Formula	Case	Theory	Remark	Transition-state energy relative to the adsorbed products [eV]
amorphous SiO2 surface bearing 4.1 OH per square nanometre	etch step (*O)2SiF2 + HF(g) + H2O(g) → (*O)SiF3 + *OH + H2O(g) (HF breaking the Si-O back bond, with H2O as the proton's relay), 1.45 nm² cell, Si site starting with 1.58 and 1.58 Å bonds to F and 1.59 and 1.61 Å bonds to O	RPBE//r2SCAN+rVV10	r2SCAN+rVV10 missed its lab check on barriers; one patch of a glass that a learned potential made; one site of one small amorphous model; the reference surface relaxed to a lower form; the surface is metastable, as it has a lower form	0.82